At the PBEsol on r²SCAN geometries level, vacancy-mediated K diffusion in titanium trialuminide (TiAl3) in I4/mmm (occupying the Al lattice site, associated with a missing Al atom) (remark: not checked against measurements; activation energies built on it missed their lab check) shows a barrier to migration parallel to the (001) plane of 1.69 eV, an upper bound on the 3D migration barrier of 2.28 eV and an energy of the highest solute–vacancy exchange transition state above the lowest-energy solute–vacancy pair of 1.69 eV.

At the PBEsol on r²SCAN geometries level, Rh migration by the interstitial mechanism in NbSi2 in P6222 (remark: not checked against measurements) shows a migration barrier Em (∥ [100]) of 1.71 eV, a migration energy for three-dimensional diffusion of 2.11 eV and a solution energy at the highest saddle point, relative to bulk Rh of 3.74 eV.

According to r2SCAN, Zn migration by the vacancy mechanism in NbAl3 in I4/mmm (on Al's site, paired with a vacancy of Al) (remark: not checked against measurements; activation energies built on it missed their lab check) has a barrier to migration parallel to the (001) plane of 1.22 eV, an upper bound on the 3D migration barrier of 1.37 eV and an energy of the highest solute–vacancy exchange transition state above the lowest-energy solute–vacancy pair of 1.22 eV.

According to r2SCAN, Hf migration by the vacancy mechanism in AuAl2 in Fm-3m (on Al's site, paired with a vacancy of Al) (remark: not checked against measurements; activation energies built on it missed their lab check) has a migration energy for three-dimensional diffusion of 1.09 eV and an energy of the highest solute–vacancy exchange transition state above the lowest-energy solute–vacancy pair of 0.82 eV.

At the RPBE level, diffusion of the interstitial N in bulk RhAl (remark: the same calculation in r2SCAN missed its lab check) shows a migration energy of 0.15 eV.

At the PBEsol on r²SCAN geometries level, vacancy-mediated La diffusion in niobium diboride (NbB2) in P6/mmm (occupying the Nb lattice site, associated with a missing Nb atom) (remark: not checked against measurements; activation energies built on it missed their lab check) shows a barrier to migration parallel to the (001) plane of 6.02 eV, an upper bound on the 3D migration barrier of 9.40 eV and an energy of the highest solute–vacancy exchange transition state above the lowest-energy solute–vacancy pair of 3.81 eV.

At the optB86b-vdW on r²SCAN geometries level, Pd migration by the vacancy mechanism in MoC in P-6m2 (on Mo's site, paired with a vacancy of Mo) (remark: not checked against measurements; activation energies built on it missed their lab check) shows a barrier to migration parallel to the (001) plane of 3.29 eV, an upper bound on the 3D migration barrier of 3.56 eV and an energy of the highest solute–vacancy exchange transition state above the lowest-energy solute–vacancy pair of 2.98 eV.

According to optB86b-vdW on r²SCAN geometries, V migration by the vacancy mechanism in Ti2AlN in P63/mmc (on Al's site, paired with a vacancy of Al) (remark: not checked against measurements; an upper bound; activation energies built on it missed their lab check) has a barrier to migration parallel to the (001) plane of 0.88 eV and an energy of the highest solute–vacancy exchange transition state above the lowest-energy solute–vacancy pair of 0.78 eV.

According to r2SCAN, vacancy-mediated In diffusion in RuTi in Pm-3m (occupying the Ru lattice site, associated with a missing Ru atom) (remark: not checked against measurements; a structure wasn't relaxed in its final electronic state; an upper bound; activation energies built on it missed their lab check) has a migration energy for three-dimensional diffusion of 4.26 eV and an energy of the highest solute–vacancy exchange transition state above the lowest-energy solute–vacancy pair of 1.59 eV.

According to HSE06, Sn interstitial migration in zinc-blende aluminum arsenide (path: the lowest for long-range travel, charge +2) (remark: not checked against measurements) has a migration barrier of 0.97 eV.

According to r2SCAN, diffusion of the interstitial B in bulk CsCl-type NiAl (remark: not checked against measurements) has a migration energy of 0.26 eV.

According to RPBE, diffusion of the pair of substitutional Cl and a vacancy on Si sites along the (101) twin boundary in C54 TiSi2 (with a the shortest axis and c the longest) (remark: not checked against measurements) has a [010] migration barrier of 2.25 eV, a [-101] migration barrier of 2.28 eV, a lowest activation energy for migration along the boundary minus that in the bulk of 1.13 eV and a migration barrier in the easiest direction minus the bulk's, plus the segregation energy of -0.18 eV.

According to RPBE, diffusion of the pair of substitutional Ta and a vacancy on Si sites in bulk C11b MoSi2 (remark: not checked against measurements) has a migration energy of 1.15 eV.

According to PBEsol, diffusion of the pair of substitutional Cl and a vacancy on Co sites in bulk fluorite CoSi2 (remark: not checked against measurements; a path might leave an antisite behind) has a migration energy of 2.62 eV.

According to RPBE on r²SCAN geometries, vacancy-mediated Ag diffusion in molybdenum phosphide (MoP) in P-6m2 (occupying the Mo lattice site, associated with a missing Mo atom) (remark: not checked against measurements; a structure wasn't relaxed in its final electronic state; activation energies built on it missed their lab check) has a barrier to migration parallel to the (001) plane of 3.75 eV, an upper bound on the 3D migration barrier of 5.14 eV and an energy of the highest solute–vacancy exchange transition state above the lowest-energy solute–vacancy pair of 0.57 eV.

At the PBEsol level, He interstitial migration in WC-type tantalum mononitride (path: the lowest for long-range travel along one line) (remark: not checked against measurements) shows a migration barrier of 1.07 eV, a migration volume ΔVm = ∂Em/∂P of -0.1 Å3, a strain derivative of the migration barrier for biaxial strain in the (001) plane (tensile positive) of -41 meV/% and a slope of the hopping barrier versus tensile strain for uniaxial loading along [100] of -14 meV/%.

According to PBEsol, V_Si at the Si/W-terminated C11b WSi2(110) surface (unreconstructed) (remark: the same calculation in r2SCAN missed its lab check on pure metals' adatoms; this ideal face wouldn't be stable in equilibrium) has an energy barrier to migration parallel to [-110] of 0.69 eV and a migration barrier across [-110] of 0.69 eV.

According to PBEsol on r²SCAN geometries, Mo migration by the interstitial mechanism in IrSi in Pnma (axes b < a < c) (remark: not checked against measurements) has a migration barrier Em (∥ [010]) of 1.48 eV, a migration energy for three-dimensional diffusion of 1.70 eV and a solution energy at the highest saddle point, relative to bulk Mo of 4.70 eV.

According to r2SCAN, vanadium interstitial migration in tetragonal germania (path: the lowest for long-range travel along one line, charge +2) (remark: not checked against measurements) has a migration barrier of 1.37 eV and a migration volume ΔVm = ∂Em/∂P of 2.2 Å3.

According to RPBE on r²SCAN geometries, vacancy-mediated Mn diffusion in OsAl in Pm-3m (occupying the Al lattice site, associated with a missing Al atom) (remark: not checked against measurements; activation energies built on it missed their lab check) has a migration energy for three-dimensional diffusion of 4.54 eV and an energy of the highest solute–vacancy exchange transition state above the lowest-energy solute–vacancy pair of 4.54 eV.

At the r2SCAN level, Mg migration by the vacancy mechanism in ZrN in Fm-3m (on Zr's site, paired with a vacancy of Zr) (remark: not checked against measurements; activation energies built on it missed their lab check) shows a migration energy for three-dimensional diffusion of 4.14 eV and an energy of the highest solute–vacancy exchange transition state above the lowest-energy solute–vacancy pair of 2.32 eV.

At the optB86b-vdW on r²SCAN geometries level, Pt migration by the interstitial mechanism in V2AlC in P63/mmc (remark: not checked against measurements) shows a barrier to migration parallel to the (001) plane of 0.28 eV, an upper bound on the 3D migration barrier of 9.59 eV and a solution energy at the highest saddle point, relative to bulk Pt of 1.92 eV.

According to PBEsol on r²SCAN geometries, vacancy-mediated Pd diffusion in osmium (Os) in P63/mmc (occupying the Os lattice site, associated with a missing Os atom) (remark: not checked against measurements) has a barrier to migration parallel to the (001) plane of 3.24 eV, an upper bound on the 3D migration barrier of 3.42 eV, an energy of the highest solute–vacancy exchange transition state above the lowest-energy solute–vacancy pair of 2.23 eV and an impurity–vacancy binding energy (positive if attractive) of 0.38 eV.

According to r2SCAN, vacancy-mediated Y diffusion in rhodium silicide (RhSi) in Pnma (substitutional on the Rh site, paired with a Rh vacancy, b < a < c setting) (remark: not checked against measurements; an upper bound; activation energies built on it missed their lab check) has a migration barrier Em (∥ [010]) of 2.38 eV and an upper bound on the 3D migration barrier of 2.93 eV.